Calculated properties

near-interfacial V_O defect with one H atom added, a-La2O3 on a-SiO2, 2.4 Å into the a-La2O3 from interface 1 | HSE (remark: one site in one model; the glass itself may hold the carrier; includes a wider rearrangement of the stack; this method missed its lab check) | (0/-1) charge transition level above the a-La2O3 VBM: 4.20 eV
an O vacancy near the interface of amorphous La2O3 on amorphous HfO2, 5.7 Å into the amorphous La2O3 from interface 1, at a site bonded to 4 La | TASK (remark: one site in one model; a metastable level in HSE06; the glass itself may hold the carrier; a nearby site is lower; a lower state of another sort isn't counted; not converged with the cell's size; the same calculation in HSE06 missed its lab check) | (+1/0) charge transition level above the a-La2O3 VBM: 3.99 eV